Calculated properties

We ran ωB97M-V/SMD//B3LYP-D4 with no outer waters on [Sb(HO2)(OH)5]− in water (octahedral, singlet, ligand bound by 1 O, protonated at O; ligand, in any protonation state: peroxide) and found that its HOMO level is -9.780 eV, its lowest unoccupied MO energy (orbital may be spatially diffuse) is 0.396 eV, its Gibbs energy of solvation in a continuum solvent is -303.8 kJ/mol and its electric dipole moment with respect to the center of mass is 6.23 D.
We ran ωB97M-V/SMD//B3LYP-D4 with no outer waters on [Mn(C6H4O2)(H2O)4] in water (octahedral, sextet, ligand bound by 2 phenolic O; ligand, in any protonation state: catecholate) and found that its HOMO level is -6.934 eV, its lowest unoccupied MO energy (orbital may be spatially diffuse) is 0.519 eV, its Gibbs energy of solvation in a continuum solvent is -243.9 kJ/mol and its molecular dipole moment is 19.05 D.
When aqueous [Ga(NH3)(OH)(H2O)4]²⁺ (octahedral, singlet) is calculated with ωB97M-V/SMD//B3LYP-D4 with no outer waters, the HOMO level is -11.019 eV, the lowest unoccupied MO energy (orbital may be spatially diffuse) is 0.203 eV, the Gibbs energy of solvation in a continuum solvent is -971.0 kJ/mol and the electric dipole moment with respect to the center of mass is 8.25 D.
When [Si(OH)3(H2O)2]⁺ in aqueous solution (trigonal-bipyramidal coordination, total spin 0) is calculated with ωB97M-V/SMD//B3LYP-D4 with no outer waters, the HOMO level is -11.710 eV, the lowest unoccupied MO energy (orbital may be spatially diffuse) is 0.420 eV, the Gibbs energy of solvation in a continuum solvent is -346.3 kJ/mol and the electric dipole moment with respect to the center of mass is 2.55 D.
We ran ωB97M-V/SMD//B3LYP-D4 with no outer waters on [SbF(OH)3]− in water (disphenoidal geometry, multiplicity 1) and found that its HOMO level is -9.181 eV, its lowest unoccupied MO energy (orbital may be spatially diffuse) is 1.081 eV, its Gibbs energy of solvation in a continuum solvent is -273.1 kJ/mol and its electric dipole moment with respect to the center of mass is 2.75 D.
We ran ωB97M-V/SMD//B3LYP-D4 with no outer waters on [Ta(O2)(OH)4(H2O)]− in water (distorted pentagonal bipyramidal, singlet, ligand bound by 2 O; ligand, in any protonation state: peroxide) and found that its HOMO level is -9.012 eV, its lowest unoccupied MO energy (orbital may be spatially diffuse) is 0.773 eV, its Gibbs energy of solvation in a continuum solvent is -387.9 kJ/mol and its electric dipole moment with respect to the center of mass is 14.29 D.
When [Co(C6H6O7)(H2O)3] in water (octahedral, quartet, ligand bound by 1 alcohol OH and 2 carboxyl O, protonated at carboxyl O and coordinated alcohol O; ligand, in any protonation state: citrate) is calculated with ωB97M-V/SMD//B3LYP-D4 with no outer waters, the HOMO level is -9.608 eV, the lowest unoccupied MO energy (orbital may be spatially diffuse) is 0.565 eV, the Gibbs energy of solvation in a continuum solvent is -287.9 kJ/mol and the molecular dipole moment is 21.18 D.
We ran ωB97M-V/SMD//B3LYP-D4 with no outer waters on [Zn(CH2N5)(OH)(H2O)2] in water (distorted tetrahedral, singlet, ligand bound by 1 ring N; ligand, in any protonation state: 5-aminotetrazolate) and found that its HOMO level is -9.357 eV, its lowest unoccupied MO energy (orbital may be spatially diffuse) is 0.540 eV, its Gibbs energy of solvation in a continuum solvent is -220.4 kJ/mol and its molecular dipole moment is 20.31 D.
When [Co(SO4)(H2O)5] in water (octahedral, quartet, ligand bound by 1 sulfuryl O; ligand, in any protonation state: sulfate) is calculated with ωB97M-V/SMD//B3LYP-D4 with no outer waters, the HOMO level is -9.818 eV, the lowest unoccupied MO energy (orbital may be spatially diffuse) is 0.508 eV, the Gibbs energy of solvation in a continuum solvent is -350.1 kJ/mol and the molecular dipole moment is 28.43 D.
We ran ωB97M-V/SMD//B3LYP-D4 with no outer waters on [WF6]− in water (octahedral, one unpaired electron) and found that its HOMO level is -8.226 eV, its lowest unoccupied MO energy (orbital may be spatially diffuse) is -0.524 eV, its Gibbs energy of solvation in a continuum solvent is -189.9 kJ/mol and its electric dipole moment with respect to the center of mass is 0.00 D.
We ran ωB97M-V/SMD//B3LYP-D4 with no outer waters on aqueous-phase [Hg(C3H4N2)(H2O)5]2+ (distorted octahedral, singlet, ligand bound by 1 ring N, protonated at ring N; ligand, in any protonation state: pyrazole) and found that its HOMO level is -10.084 eV, its lowest unoccupied MO energy (orbital may be spatially diffuse) is -0.085 eV, its Gibbs energy of solvation in a continuum solvent is -819.4 kJ/mol and its electric dipole moment with respect to the center of mass is 6.94 D.
When aqueous [PtCl2(OH)(H2O)]⁻ (square planar, singlet) is calculated with ωB97M-V/SMD//B3LYP-D4 with no outer waters, the HOMO level is -8.578 eV, the lowest unoccupied MO energy (orbital may be spatially diffuse) is 0.767 eV, the Gibbs energy of solvation in a continuum solvent is -276.6 kJ/mol and the electric dipole moment with respect to the center of mass is 8.56 D.
When aqueous-phase HCN (singlet, protonated at C; ligand, in any protonation state: cyanide) is calculated with ωB97M-V/SMD//B3LYP-D4 with no outer waters, the HOMO level is -12.703 eV, the lowest unoccupied MO energy (orbital may be spatially diffuse) is 1.528 eV, the Gibbs energy of solvation in a continuum solvent is -9.7 kJ/mol and the molecular dipole moment is 4.06 D.
We ran ωB97M-V/SMD//B3LYP-D4 with no outer waters on aqueous [Pd(SO4)(H2O)3] (square planar, singlet, ligand bound by 1 sulfuryl O; ligand, in any protonation state: sulfate) and found that its HOMO level is -10.039 eV, its lowest unoccupied MO energy (orbital may be spatially diffuse) is -0.621 eV, its Gibbs energy of solvation in a continuum solvent is -302.6 kJ/mol and its molecular dipole moment is 24.45 D.
When the [Mn(C2H4O7P2)(H2O)4]²⁻ anion in water (octahedral, sextet, ligand bound by 2 phosphoryl O, protonated at alcohol O; ligand, in any protonation state: 1-hydroxyethane-1,1-diphosphonate) is calculated with ωB97M-V/SMD//B3LYP-D4 with no outer waters, the HOMO level is -8.414 eV, the lowest unoccupied MO energy (orbital may be spatially diffuse) is 0.648 eV, the Gibbs energy of solvation in a continuum solvent is -1075.9 kJ/mol and the electric dipole moment with respect to the center of mass is 29.37 D.
We ran ωB97M-V/SMD//B3LYP-D4 with no outer waters on the [VO2F2(OH)]²⁻ anion in water (trigonal-bipyramidal coordination, total spin 0) and found that its HOMO level is -9.904 eV, its lowest unoccupied MO energy (orbital may be spatially diffuse) is 0.717 eV, its Gibbs energy of solvation in a continuum solvent is -914.8 kJ/mol and its electric dipole moment with respect to the center of mass is 2.30 D.
When [Ru(C2H5O7P2)(OH)(H2O)3]− in water (octahedral, doublet, ligand bound by 2 phosphoryl O, protonated at alcohol O and phosphoryl O; ligand, in any protonation state: 1-hydroxyethane-1,1-diphosphonate) is calculated with ωB97M-V/SMD//B3LYP-D4 with no outer waters, the HOMO level is -8.764 eV, the lowest unoccupied MO energy (orbital may be spatially diffuse) is -0.115 eV, the Gibbs energy of solvation in a continuum solvent is -398.1 kJ/mol and the electric dipole moment with respect to the center of mass is 18.46 D.
We ran ωB97M-V/SMD//B3LYP-D4 with no outer waters on [TiOCl3(H2O)2]− in water (singlet state, distorted octahedral geometry) and found that its HOMO level is -9.823 eV, its lowest unoccupied MO energy (orbital may be spatially diffuse) is 0.226 eV, its Gibbs energy of solvation in a continuum solvent is -269.1 kJ/mol and its electric dipole moment with respect to the center of mass is 10.29 D.
When aqueous [CoF5(H2O)]²⁻ (octahedral, singlet) is calculated with ωB97M-V/SMD//B3LYP-D4 with no outer waters (remark: a species may have a lower form), the HOMO level is -10.483 eV, the lowest unoccupied MO energy (orbital may be spatially diffuse) is 0.830 eV, the Gibbs energy of solvation in a continuum solvent is -965.7 kJ/mol and the electric dipole moment with respect to the center of mass is 8.76 D.